Computed values

Formula	System	Functional	Remark	Result
β-Si3N4(0001) with OH and NH coverages of 6.0 and 6.0 nm⁻²	etch step (*N)2(*NH)Si(OH) + H2O(g) + H2O(g) → (*N)2Si(OH)2···*NH2 + H2O(g) (H2O adding across the Si-N back bond (to *NH), with a second H2O as the proton's relay), simulation box with 1.50 nm² in-plane area	HSE06-D3(BJ)//r2SCAN+rVV10	not checked against measurements; the surface is metastable, as it has a lower form	E(slab with both reactants co-adsorbed) − E(slab) − ΣE(isolated molecules) -1.21 eV; reaction energy from separated reactants to separated products 1.09 eV; ΔE_rxn (separated reactants → separated products, best site found) 1.02 eV; energy of the adsorbed products relative to the separated reactants 0.55 eV; desorption energy E_des of the volatile product 0.54 eV
silylated a-SiO2 (OSiMe3: 2.1 nm⁻², OH: 2.1 nm⁻²)	etch step (*O)3Si(OSi(CH3)3) + HF(g) + NH3(g) → (*O)2SiF(OSi(CH3)3) + *OH + NH3(g) (HF breaking the Si-O back bond, with NH3 as the proton's relay), initial d(Si-O) = 1.59, 1.61, 1.65, 1.65 Å at the reacting Si, 1.61 Å bond broken, cell area 1.45 nm²	HSE06-D3(BJ)//r2SCAN+rVV10 with a CCSD(T) cluster correction	not checked against measurements; one patch of a glass that a learned potential made; one site of one small amorphous model	E(slab with both reactants co-adsorbed) − E(slab) − ΣE(isolated molecules) -1.24 eV; reaction energy from separated reactants to separated products -0.07 eV; energy of the adsorbed products relative to the separated reactants -0.65 eV
Si(100)-(2×1) with one OH and one H on each dimer, all OH on the same side of the dimer row	etch step (*Si)2(*SiH)Si(OH) + HF(g) + H2O(g) → (*Si)2SiF(OH) + *SiH2 + H2O(g) (HF breaking the Si-Si dimer bond, with H2O as the proton's relay), periodic surface cell, 1.18 nm² in area	ωB97M-V//r2SCAN+rVV10	not checked against measurements; the surface is metastable, as it has a lower form	initial-state coadsorption energy E_coads for both molecules (negative values indicate binding) -1.37 eV
Ge(100)-(2×1), with one H on each dimer atom	etch step (*Ge)2(*GeH)GeF + HF(g) + H2O(g) → (*Ge)2GeF2 + *GeH2 + H2O(g) (HF breaking the Ge-Ge dimer bond, with H2O as the proton's relay), 1.28 nm² cell	rev-vdW-DF2//r2SCAN+rVV10	not checked against measurements	E(slab with both reactants co-adsorbed) − E(slab) − ΣE(isolated molecules) -1.01 eV
GaN(0001) with 0.75 ML Cl (relative to top-layer Ga)	etch step *GaCl2 + *N + HF(g) + HF(g) → *GaCl2-F + *N-H + HF(g), where F is shared with Ga and Ga (HF splitting its H-F bond over GaCl2 and N, with a second HF as the proton's relay), periodic surface cell, 1.05 nm² in area	HSE06-D3(BJ)//r2SCAN+rVV10	not checked against measurements; the polar slab has an unscreened field	initial-state coadsorption energy E_coads for both molecules (negative values indicate binding) -0.89 eV
fluorinated r-GeO2(110) with 5.6 terminal F and 5.6 μ-F per nm²	etch step *GeF2 + *O + HF(g) + HF(g) → *GeF2-F + *O-H + HF(g) (HF splitting its H-F bond over GeF2 and O, with a second HF as the proton's relay), site Ge initially bonded to O at 1.84, 1.84, 1.86, 1.86 Å and F at 1.92, 1.92 Å, 1.07 nm² cell	rev-vdW-DF2//r2SCAN+rVV10	not checked against measurements; sensitive to the slab's thickness	E(slab with both reactants co-adsorbed) − E(slab) − ΣE(isolated molecules) -0.64 eV
Si0.5Ge0.5(100)-(2×1) slab with every dimer atom bonded to a single H	etch step (*Ge)SiF3 + HF(g) + H2O(g) → *GeH + H2O(g) + SiF4(g) (HF breaking the last Si-Ge back bond, with H2O as the proton's relay; once the site has reacted with 2 HF), initial bond lengths at one Si site: Si–F 1.58, 1.59, 1.59 Å, Si–Ge 2.37 Å, cell area 1.22 nm²	HSE06-D3(BJ)//r2SCAN+rVV10	not checked against measurements; one random arrangement of the alloy	initial-state coadsorption energy E_coads for both molecules (negative values indicate binding) -0.76 eV; reaction energy from the separated reactants to the separated products -1.13 eV; reaction energy before product desorption, relative to the separated reactants -1.66 eV; combined desorption energy of the two gas-phase products 0.53 eV
Al2O3(1-102) (α phase) with a hydroxylated surface of 4.1 terminal and 4.1 bridging OH per square nanometre	etch step *Al + *OH + HF(g) + NH3(g) → *Al-F + H2O(g) + NH3(g) (HF turning OH into H2O, with NH3 as the proton's relay), simulation box with 1.22 nm² in-plane area	r2SCAN+rVV10	not checked against measurements	E(slab with both reactants co-adsorbed) − E(slab) − ΣE(isolated molecules) -2.60 eV; reaction energy from separated reactants to separated products -0.28 eV; ΔE_rxn (separated reactants → separated products, best site found) -0.56 eV; energy of the adsorbed products relative to the separated reactants -3.03 eV